| compound | space group | case | method | remark | result |
|---|---|---|---|---|---|
| Si (elemental silicon) | - | substitutional Se paired with substitutional As, in its lowest form at each charge | r²SCAN | - | lowest diagonal component of the elastic dipole tensor in its principal axes, for charge state +1 and a Fermi level at the valence band edge (positive if it swells the crystal) 0.9 eV; elastic dipole P_mid (intermediate eigenvalue, positive for outward expansion of the crystal), charge +1, EF = VBM 0.9 eV; maximum eigenvalue of the elastic dipole tensor Pij for q = +1 and EF = E_VBM (positive = expansive) 14.4 eV |
| m-zirconium oxide | - | Mo replacing Zr, charge +1, spin 1/2, about C1 symmetry, nucleus: O with 3 Zr at 2.17 to 2.29 Å, 1 Mo at 2.19 Å and 1 O at 2.43 Å, 2.19 Å from the atom with the most spin | PBEsol on HSE06 geometries | - | ¹⁷O Fermi contact term 1.24 MHz; uniaxial hyperfine constant b of the oxygen-17 nucleus (A∥ = a + 2b) -2.28 MHz; ¹⁷O nuclear quadrupole coupling e²Qq/h -1.91 MHz; integrated spin magnetization in the atom's Voronoi volume 0.011 electrons |
| MoSi₂ (moly disilicide) | #139 | free-standing (110) slab, 2.94 nm thick,, 13 atomic layers, with 5.6 N atoms/nm² adsorbed in an ordered layer on the top face | r²SCAN | - | DOS at EF per conductor atom 0.154 states/(eV atom) |
| solution-phase oxidation of the Ge-Ge linkage of Ge(GeH₃)₃-GeH₃ (a molecular cluster representing germanium) by H₂O₂ together with F⁻ in water | - | 3 further explicit waters, etchant at 1 mol/L, its parts already together, one-step oxidation | LC-ωPBE-D3(BJ)/SMD//B3LYP-D4 | this method missed its lab check; ωB97M-V's barriers for Ge and SiGe are far above those from measured etch rates | Gibbs free energy barrier at 25 °C (largest rise from the reactants or any preceding minimum) 186.0 kJ/mol; log10 k (Eyring, per bond, k in s⁻¹, 25 °C, 1 M preassociated etchant) -19.8 |
| 4H-carborundum | - | vanadium replacing Si paired with F replacing C, 4H polytype, charge -1, spin 3/2, on the hexagonal site of Si and the quasi-cubic site of C, about Cs symmetry, nucleus: Si with 4 C at 1.84 to 1.91 Å, 3.08 Å from the atom with the most spin, mean of 2 alike | r2SCAN on HSE06 geometries | - | integrated spin magnetization in the atom's Voronoi volume 0.030 electrons |
| (111) facet of BaF₂ | - | reaction Ba* + TMEDA(g) → Ba(TMEDA)* (TMEDA = tetramethylethylenediamine) at a top Ba atom (originally bonded to 7 F), 1.48 nm² cell | RPBE//r2SCAN+rVV10 | not checked against measurements | ΔE_rxn for the ligand-uptake step 0.17 eV |
| sapphire (aluminium oxide) | - | F replacing O paired with Cl replacing O, in its lowest form at each charge | HSE06 | the pair may not be bound; not checked against measurements | lowest diagonal component of the elastic dipole tensor in its principal axes, for charge state +2 and a Fermi level at the valence band edge (positive if it swells the crystal) 12.9 eV; elastic dipole P_mid (intermediate eigenvalue, positive for outward expansion of the crystal), charge +2, EF = VBM 18.7 eV; maximum eigenvalue of the elastic dipole tensor Pij for q = +2 and EF = E_VBM (positive = expansive) 41.7 eV |
| the gas-phase protolysis MoCp2Cl2 + CH3OH → Mo(CH3O)CpCl2 + CpH | - | - | PBE0-D3(BJ)//ωB97X-D3(BJ) | the same calculation in ωB97M-V missed its lab check on activation energies; spin-contaminated | Δ‡H at 298 K (singlet PES, referenced to separated reactants) 112.7 kJ/mol |
| baddeleyite-type hafnium dioxide | - | Ti replacing Hf paired with F replacing O, charge 0, spin 1/2, on the O site with 3 Hf at a mean 2.08 Å, about C1 symmetry, nucleus: Ti with 6 O at 2.00 to 2.32 Å and 1 F at 2.21 Å, part of the defect and with the most spin | r2SCAN on HSE06 geometries | - | integrated spin magnetization in the atom's Voronoi volume 0.898 electrons |
| Y₃Al₅O₁₂ garnet | - | Cu replacing Y | r²SCAN | this charge state isn't settled | nearest-neighbour Cu–O distance, charge state +3 1.87 angstrom; off-center distance of the Cu dopant, charge state +3 0.97 angstrom; nearest-neighbour Cu–O distance, charge state +1 1.85 angstrom; off-center distance of the Cu dopant, charge state +1 0.94 angstrom; nearest-neighbour Cu–O distance, charge state 0 1.86 angstrom; off-center distance of the Cu dopant, charge state 0 0.90 angstrom |
| gaseous Pd(allyl)2 | - | name: bis(allyl)palladium | binary-encounter-Bethe (BEB) theory on G0W0 levels//ωB97X-D3(BJ) | not checked against measurements | total electron ionization cross section at 8 eV 0.0771 Å²; total electron ionization cross section at 10 eV 0.911 Å²; total electron ionization cross section at 12 eV 2.36 Å²; total electron ionization cross section at 15 eV 5.20 Å²; total electron ionization cross section at 20 eV 10.3 Å²; total electron ionization cross section at 30 eV 17.4 Å² |
| α-quartz germanium oxide | - | O monovacancy paired with Hf replacing Ge, in its lowest form at each charge | HSE06 | the pair may not be bound; its two charges lie on unlike sites or axes; not checked against measurements | thermodynamic transition level ε(+2/0) relative to the valence band maximum at a hydrostatic volumetric strain of -1.5% 3.318 eV; thermodynamic transition level ε(+2/0) relative to the valence band maximum at a hydrostatic volumetric strain of +1.5% 3.304 eV; Fermi level above EV at which the stable charge state changes between +2 and 0, with -2% biaxial strain in the (001) plane 3.334 eV; Fermi level above EV at which the stable charge state changes between +2 and 0, with +2% biaxial strain in the (001) plane 3.254 eV; ε(+2/0) − E_VBM for the lowest-energy orientation under [100] uniaxial stress at -1% strain 3.310 eV; ε(+2/0) − E_VBM for the lowest-energy orientation under [100] uniaxial stress at +1% strain 3.292 eV |
| Co(CO)₂(NO)* → Co(CO)₂* + NO* on Co/Si-terminated CoSi₂(110) | - | - | RPBE//rev-vdW-DF2 | - | intrinsic activation energy of the surface step, from the adsorbed reactant 0.18 eV |
| TS1, in water, for the OH⁻ anion, accompanied by N(CH₃)₄⁺, cleaving the Si-Ge bond of SiH(OH)₂-GeH₃ (SiGe cluster model) | - | 3 further explicit waters, etchant at 1 mol/L, its parts already together, associative path; at this point: Si-O forms and 2 H transfers | ωB97M-V/SMD//B3LYP-D4 | - | WBI of the Si–Ge bond to the leaving group 0.90; IAO atomic charge at the Si centre 1.27 e; IAO charge on the leaving Ge 0.13 e; Si-O Wiberg bond order (forming bond) 0.13 |
| polar Pca2₁ phase of HfO₂ with 3.12 cat.% Ca and 6.25 cat.% Ta | - | stress-free, one quasi-random Hf29Ta2CaO64 cell, uniform polarization reversal with oxygen crossing the cation planes, through Pbcm | PBEsol | not checked against measurements | ferroelectric switching barrier 163.7 meV per formula unit; relative energy of the reversed state (initial state = 0, dopants not redistributed) -0.1 meV per formula unit; Ps = ΔP/2 along the c axis 67.7 μC cm⁻² |
| RuSi | Pm-3m | Ti on Ru's site | optB86b-vdW on r2SCAN geometries | not checked against measurements | dissolution energy of Ti with elemental bulk Ti and Ru as reference states 1.13 eV |
| Ir(acac)(cod) + CH₃OH → IrH(CH₃O)(acac)(cod) (oxidative addition, gas phase) | - | acac: acetylacetonate, cod: 1,5-cyclooctadiene | PBE0-D3(BJ)//ωB97X-D3(BJ) | the same calculation in ωB97M-V missed its lab check on transition metals' reaction enthalpies; a species has a lower, rearranged form | heat of reaction ΔH at 298 K 39.2 kJ/mol |
| reaction HfH(cyclo[CCHCHCHCH])Cp(NH)Cl* → HfH(cyclo[CCHCHCHCH])CpCl* + NH* on Hf/N-terminated HfN(100) | - | - | harmonic transition-state theory on optB88-vdW//rev-vdW-DF2 | the same calculation in rev-vdW-DF2 missed its lab check on barriers; the barrier may be too low, as DFT didn't follow the whole path | log10 of the forward rate constant in s⁻¹ at 200 °C -9.1; log10 of the forward rate constant in s⁻¹ at 300 °C -5.3; log10 of the forward rate constant in s⁻¹ at 400 °C -2.6; 300 °C reverse rate constant per site at unit coverages, log10(k/s⁻¹) 6.1 |
| MgO (magnesia) | - | N replacing O paired with Al replacing Mg, charge +1, spin 1/2, about C2v symmetry, nucleus: O with 6 Mg at 2.10 to 2.14 Å, 2.93 Å from the atom with the most spin, mean of 2 alike | r2SCAN on HSE06 geometries | in a test radical the isotropic part was over 25% off the all-electron value | ¹⁷O Fermi contact term -13.2 MHz; uniaxial hyperfine constant b of the oxygen-17 nucleus (A∥ = a + 2b) -8.75 MHz |
| amorphous InGaZnO₄ quenched at 270 K/ps | - | In atom (bonded to 5 O; 2.40 Å from the defect) at interstitial H (charge -1; as a hydroxyl; nearest metals In at 2.4 Å, In at 2.6 Å, Zn at 2.6 Å, Zn at 2.8 Å and Ga at 2.9 Å) | r²SCAN | not checked against measurements; a learned potential made the glass; it may ionize in a larger cell; metals trap two of the electrons, and in HSE06 such forms are almost never as stable as charge +1; includes a lasting rearrangement of the glass; without the cell's charged background, about 0.2 eV higher per unit of positive charge; with the core hole its sign may differ | initial-state In 1s core-level binding energy shift relative to the In average in the defect-free film 0.06 eV; initial-state In 1s core-level binding energy shift relative to the same atom in the defect-free structure 0.36 eV |
| AlN(10-10), with one OH on each top Al and one H on each top N | - | Hf atom (bonded to 4 N, and to O of the surface) of intact adsorbed Hf(NMe2)4, coverage 1.08 per nm² | PBEsol ΔSCF on r2SCAN+rVV10 geometries | not checked against measurements; the surface is metastable, as it has a lower form; at best metastable, as a reacted form is lower; less sure for a transition metal in a compound | Hf 4f7/2 binding energy shift relative to Hf bonded to 4 N in gas-phase Hf(NMe2)4 -0.81 eV |
| non-crystalline In–Ga–Zn oxide with [In]:[Ga]:[Zn] = 1:3:6 | - | Zn atom (neighbours O at 1.88, 1.90 and 1.93 Å; nearest metal Zn at 2.84 Å; 2.27 Å from the defect) at an O vacancy (charge +2; the missing O was bonded to 1 Ga and 2 Zn; nearest metals Zn at 2.3 Å, Zn at 2.4 Å, Zn at 2.9 Å, Ga at 3.0 Å and Ga at 3.1 Å) | HSE06 on r2SCAN geometries | such values missed their lab check; a learned potential made the glass; includes a lasting rearrangement of the glass | electric quadrupole interaction constant C_Q(⁶⁷Zn) 47.9 MHz; asymmetry parameter of the nuclear quadrupole interaction 0.40 |
| Zn_Hf near the a-HfO₂/a-InGa₃Zn₂O₈ interface | - | 1.7 Å into the amorphous HfO2 from interface 1, at a site bonded to 6 O | HSE06 | one site in one model; a metastable level; involves a charge at which the stack's own anions bond to each other; not converged with the cell's size; this method missed its lab check; includes rebonding | ΔQ = (Σ mi ΔR_i²)^½ between charge states 0 and -1 6.6 amu^½ Å |
| Co | Fm-3m | Ar migration by the interstitial mechanism, ferromagnetic | PBEsol on rescaled RPBE geometries | not checked against measurements; the small cell strains the interstitial, raising its energy; the small cell strains the saddle, raising its energy | 3D migration energy barrier Em without zero-point correction 0.40 eV; ZPE-corrected 3D migration barrier (ZPE from RPBE) 0.37 eV |